Relaxed structures from a DFT study of ZrAl3 (I4/mmm); D023 structure, in tension along [001]

They can include metastable forms, forms that only their symmetry keeps from distorting, and reference structures, such as a clean host or a free molecule. Many lattices were held, and may come from another functional.

The crystal (ZrAl3), relaxed in r2SCAN with its tensile strain held at 1% and its other strains free:
{"group": "I4/mmm", "cell": {"a": 3.993, "c": 17.38}, "sites": [["Al", "4c", 0, 0.5, 0], ["Al", "4d", 0, 0.5, 0.25], ["Al", "4e", 0, 0, 0.3746], ["Zr", "4e", 0, 0, 0.1188]]}

The crystal (ZrAl3), relaxed in r2SCAN with its tensile strain held at 2.5% and its other strains free:
{"group": "I4/mmm", "cell": {"a": 3.985, "c": 17.638}, "sites": [["Al", "4c", 0, 0.5, 0], ["Al", "4d", 0, 0.5, 0.25], ["Al", "4e", 0, 0, 0.3752], ["Zr", "4e", 0, 0, 0.1191]]}

The crystal (ZrAl3), relaxed in r2SCAN with its tensile strain held at 5% and its other strains free:
{"group": "I4/mmm", "cell": {"a": 3.972, "c": 18.068}, "sites": [["Al", "4c", 0, 0.5, 0], ["Al", "4d", 0, 0.5, 0.25], ["Al", "4e", 0, 0, 0.3762], ["Zr", "4e", 0, 0, 0.1195]]}

The crystal (ZrAl3), relaxed in r2SCAN with its tensile strain held at 7.5% and its other strains free:
{"group": "I4/mmm", "cell": {"a": 3.963, "c": 18.498}, "sites": [["Al", "4c", 0, 0.5, 0], ["Al", "4d", 0, 0.5, 0.25], ["Al", "4e", 0, 0, 0.3774], ["Zr", "4e", 0, 0, 0.12]]}

The crystal (ZrAl3), relaxed in r2SCAN with its tensile strain held at 10% and its other strains free:
{"group": "I4/mmm", "cell": {"a": 3.956, "c": 18.929}, "sites": [["Al", "4c", 0, 0.5, 0], ["Al", "4d", 0, 0.5, 0.25], ["Al", "4e", 0, 0, 0.3786], ["Zr", "4e", 0, 0, 0.1202]]}

The crystal (ZrAl3), relaxed in r2SCAN with its tensile strain held at 12.5% and its other strains free:
{"group": "I4/mmm", "cell": {"a": 3.948, "c": 19.359}, "sites": [["Al", "4c", 0, 0.5, 0], ["Al", "4d", 0, 0.5, 0.25], ["Al", "4e", 0, 0, 0.3802], ["Zr", "4e", 0, 0, 0.1207]]}

The crystal (ZrAl3), relaxed in r2SCAN with its tensile strain held at 15% and its other strains free:
{"group": "I4/mmm", "cell": {"a": 3.938, "c": 19.789}, "sites": [["Al", "4c", 0, 0.5, 0], ["Al", "4d", 0, 0.5, 0.25], ["Al", "4e", 0, 0, 0.3821], ["Zr", "4e", 0, 0, 0.1216]]}

The crystal (ZrAl3), relaxed in r2SCAN with its tensile strain held at 20% and its other strains free:
{"group": "I4/mmm", "cell": {"a": 3.908, "c": 20.649}, "sites": [["Al", "4c", 0, 0.5, 0], ["Al", "4d", 0, 0.5, 0.25], ["Al", "4e", 0, 0, 0.3874], ["Zr", "4e", 0, 0, 0.1251]]}

The crystal (ZrAl3), relaxed in r2SCAN with its tensile strain held at 22.5% and its other strains free:
{"group": "I4/mmm", "cell": {"a": 3.877, "c": 21.08}, "sites": [["Al", "4c", 0, 0.5, 0], ["Al", "4d", 0, 0.5, 0.25], ["Al", "4e", 0, 0, 0.3956], ["Zr", "4e", 0, 0, 0.1269]]}

The crystal (ZrAl3), relaxed in r2SCAN with its tensile strain held at 17.5% and its other strains free:
{"group": "I4/mmm", "cell": {"a": 3.922, "c": 20.219}, "sites": [["Al", "4c", 0, 0.5, 0], ["Al", "4d", 0, 0.5, 0.25], ["Al", "4e", 0, 0, 0.3846], ["Zr", "4e", 0, 0, 0.1235]]}

The crystal (ZrAl3), relaxed in PBEsol with its tensile strain held at 1% and its other strains free:
{"group": "I4/mmm", "cell": {"a": 3.981, "c": 17.35}, "sites": [["Al", "4c", 0, 0.5, 0], ["Al", "4d", 0, 0.5, 0.25], ["Al", "4e", 0, 0, 0.3748], ["Zr", "4e", 0, 0, 0.1188]]}

The crystal (ZrAl3), relaxed in PBEsol with its tensile strain held at 2.5% and its other strains free:
{"group": "I4/mmm", "cell": {"a": 3.972, "c": 17.607}, "sites": [["Al", "4c", 0, 0.5, 0], ["Al", "4d", 0, 0.5, 0.25], ["Al", "4e", 0, 0, 0.3753], ["Zr", "4e", 0, 0, 0.1191]]}

The crystal (ZrAl3), relaxed in PBEsol with its tensile strain held at 5% and its other strains free:
{"group": "I4/mmm", "cell": {"a": 3.959, "c": 18.037}, "sites": [["Al", "4c", 0, 0.5, 0], ["Al", "4d", 0, 0.5, 0.25], ["Al", "4e", 0, 0, 0.3762], ["Zr", "4e", 0, 0, 0.1195]]}

The crystal (ZrAl3), relaxed in PBEsol with its tensile strain held at 7.5% and its other strains free:
{"group": "I4/mmm", "cell": {"a": 3.949, "c": 18.466}, "sites": [["Al", "4c", 0, 0.5, 0], ["Al", "4d", 0, 0.5, 0.25], ["Al", "4e", 0, 0, 0.377], ["Zr", "4e", 0, 0, 0.1199]]}

The crystal (ZrAl3), relaxed in PBEsol with its tensile strain held at 10% and its other strains free:
{"group": "I4/mmm", "cell": {"a": 3.943, "c": 18.896}, "sites": [["Al", "4c", 0, 0.5, 0], ["Al", "4d", 0, 0.5, 0.25], ["Al", "4e", 0, 0, 0.3779], ["Zr", "4e", 0, 0, 0.1202]]}

The crystal (ZrAl3), relaxed in PBEsol with its tensile strain held at 12.5% and its other strains free:
{"group": "I4/mmm", "cell": {"a": 3.934, "c": 19.325}, "sites": [["Al", "4c", 0, 0.5, 0], ["Al", "4d", 0, 0.5, 0.25], ["Al", "4e", 0, 0, 0.3787], ["Zr", "4e", 0, 0, 0.1207]]}

The crystal (ZrAl3), relaxed in PBEsol with its tensile strain held at 15% and its other strains free:
{"group": "I4/mmm", "cell": {"a": 3.924, "c": 19.754}, "sites": [["Al", "4c", 0, 0.5, 0], ["Al", "4d", 0, 0.5, 0.25], ["Al", "4e", 0, 0, 0.3796], ["Zr", "4e", 0, 0, 0.1217]]}

The crystal (ZrAl3), relaxed in PBEsol with its tensile strain held at 17.5% and its other strains free:
{"group": "I4/mmm", "cell": {"a": 3.911, "c": 20.184}, "sites": [["Al", "4c", 0, 0.5, 0], ["Al", "4d", 0, 0.5, 0.25], ["Al", "4e", 0, 0, 0.3807], ["Zr", "4e", 0, 0, 0.1233]]}

The crystal (ZrAl3), relaxed in PBEsol with its tensile strain held at 20% and its other strains free:
{"group": "I4/mmm", "cell": {"a": 3.896, "c": 20.613}, "sites": [["Al", "4c", 0, 0.5, 0], ["Al", "4d", 0, 0.5, 0.25], ["Al", "4e", 0, 0, 0.3822], ["Zr", "4e", 0, 0, 0.1254]]}

The crystal (ZrAl3), relaxed in PBEsol with its tensile strain held at 22.5% and its other strains free:
{"group": "I4/mmm", "cell": {"a": 3.868, "c": 21.043}, "sites": [["Al", "4c", 0, 0.5, 0], ["Al", "4d", 0, 0.5, 0.25], ["Al", "4e", 0, 0, 0.3913], ["Zr", "4e", 0, 0, 0.1275]]}

The crystal (ZrAl3), relaxed in PBEsol with its tensile strain held at 18.75% and its other strains free:
{"group": "I4/mmm", "cell": {"a": 3.902, "c": 20.399}, "sites": [["Al", "4c", 0, 0.5, 0], ["Al", "4d", 0, 0.5, 0.25], ["Al", "4e", 0, 0, 0.3818], ["Zr", "4e", 0, 0, 0.1245]]}

The crystal (ZrAl3), relaxed in RPBE with its tensile strain held at 1% and its other strains free:
{"group": "I4/mmm", "cell": {"a": 4.035, "c": 17.599}, "sites": [["Al", "4c", 0, 0.5, 0], ["Al", "4d", 0, 0.5, 0.25], ["Al", "4e", 0, 0, 0.375], ["Zr", "4e", 0, 0, 0.1189]]}

The crystal (ZrAl3), relaxed in RPBE with its tensile strain held at 2.5% and its other strains free:
{"group": "I4/mmm", "cell": {"a": 4.026, "c": 17.86}, "sites": [["Al", "4c", 0, 0.5, 0], ["Al", "4d", 0, 0.5, 0.25], ["Al", "4e", 0, 0, 0.3756], ["Zr", "4e", 0, 0, 0.1192]]}

The crystal (ZrAl3), relaxed in RPBE with its tensile strain held at 5% and its other strains free:
{"group": "I4/mmm", "cell": {"a": 4.014, "c": 18.296}, "sites": [["Al", "4c", 0, 0.5, 0], ["Al", "4d", 0, 0.5, 0.25], ["Al", "4e", 0, 0, 0.3764], ["Zr", "4e", 0, 0, 0.1196]]}

The crystal (ZrAl3), relaxed in RPBE with its tensile strain held at 7.5% and its other strains free:
{"group": "I4/mmm", "cell": {"a": 4.005, "c": 18.731}, "sites": [["Al", "4c", 0, 0.5, 0], ["Al", "4d", 0, 0.5, 0.25], ["Al", "4e", 0, 0, 0.3774], ["Zr", "4e", 0, 0, 0.12]]}

The crystal (ZrAl3), relaxed in RPBE with its tensile strain held at 10% and its other strains free:
{"group": "I4/mmm", "cell": {"a": 3.997, "c": 19.167}, "sites": [["Al", "4c", 0, 0.5, 0], ["Al", "4d", 0, 0.5, 0.25], ["Al", "4e", 0, 0, 0.3784], ["Zr", "4e", 0, 0, 0.1203]]}

The crystal (ZrAl3), relaxed in RPBE with its tensile strain held at 12.5% and its other strains free:
{"group": "I4/mmm", "cell": {"a": 3.989, "c": 19.602}, "sites": [["Al", "4c", 0, 0.5, 0], ["Al", "4d", 0, 0.5, 0.25], ["Al", "4e", 0, 0, 0.3795], ["Zr", "4e", 0, 0, 0.1208]]}

The crystal (ZrAl3), relaxed in RPBE with its tensile strain held at 15% and its other strains free:
{"group": "I4/mmm", "cell": {"a": 3.978, "c": 20.038}, "sites": [["Al", "4c", 0, 0.5, 0], ["Al", "4d", 0, 0.5, 0.25], ["Al", "4e", 0, 0, 0.3808], ["Zr", "4e", 0, 0, 0.1218]]}

The crystal (ZrAl3), relaxed in RPBE with its tensile strain held at 20% and its other strains free:
{"group": "I4/mmm", "cell": {"a": 3.948, "c": 20.909}, "sites": [["Al", "4c", 0, 0.5, 0], ["Al", "4d", 0, 0.5, 0.25], ["Al", "4e", 0, 0, 0.384], ["Zr", "4e", 0, 0, 0.1256]]}

The crystal (ZrAl3), relaxed in RPBE with its tensile strain held at 22.5% and its other strains free:
{"group": "I4/mmm", "cell": {"a": 3.921, "c": 21.345}, "sites": [["Al", "4c", 0, 0.5, 0], ["Al", "4d", 0, 0.5, 0.25], ["Al", "4e", 0, 0, 0.3922], ["Zr", "4e", 0, 0, 0.1278]]}

The crystal (ZrAl3), relaxed in RPBE with its tensile strain held at 17.5% and its other strains free:
{"group": "I4/mmm", "cell": {"a": 3.963, "c": 20.474}, "sites": [["Al", "4c", 0, 0.5, 0], ["Al", "4d", 0, 0.5, 0.25], ["Al", "4e", 0, 0, 0.3823], ["Zr", "4e", 0, 0, 0.1237]]}
